Computed values

AgHfMgPd in F-43m | DFT-r2SCAN | volume-normalized absorption cross section of a small nanosphere in water (400–700 nm) 25 μm²/μm³ | volume-normalized absorption cross section of a small nanosphere in water (700–1350 nm) 6.9 μm²/μm³
Sc6CSe5 in C2/m | DFT-r2SCAN | volume-normalized absorption cross section of a small nanosphere in water (400–700 nm) 13 μm²/μm³ | volume-normalized absorption cross section of a small nanosphere in water (700–1350 nm) 15 μm²/μm³
MgAg6Ga8 in R-3 | DFT-r2SCAN | volume-normalized absorption cross section of a small nanosphere in water (400–700 nm) 8.6 μm²/μm³ | volume-normalized absorption cross section of a small nanosphere in water (700–1350 nm) 2.4 μm²/μm³
B2 CdEu | DFT-r2SCAN | volume-normalized absorption cross section of a small nanosphere in water (400–700 nm) 25 μm²/μm³ | volume-normalized absorption cross section of a small nanosphere in water (700–1350 nm) 8.0 μm²/μm³